First-principles data

amorphous Co70Hf15Si15 by r2SCAN meta-GGA (remark: a learned potential made the glass) → vibrational specific heat (harmonic, T = 100 K) 0.189 J g⁻¹ K⁻¹, vibrational specific heat (harmonic, T = 150 K) 0.252 J g⁻¹ K⁻¹, vibrational specific heat (harmonic, T = 200 K) 0.285 J g⁻¹ K⁻¹, vibrational specific heat (harmonic, T = 250 K) 0.304 J g⁻¹ K⁻¹, vibrational specific heat (harmonic, T = 300 K) 0.316 J g⁻¹ K⁻¹, vibrational specific heat (harmonic, T = 400 K) 0.328 J g⁻¹ K⁻¹
amorphous La59Hf41 oxide by r2SCAN+rVV10 (remark: a learned potential made the glass; this method failed its lab check; its conductivities tend to be low) → κAF(100 K) 0.414 W m⁻¹ K⁻¹, κAF(150 K) 0.550 W m⁻¹ K⁻¹, κAF(200 K) 0.643 W m⁻¹ K⁻¹, κAF(250 K) 0.706 W m⁻¹ K⁻¹, κAF(400 K) 0.798 W m⁻¹ K⁻¹, κAF(500 K) 0.824 W m⁻¹ K⁻¹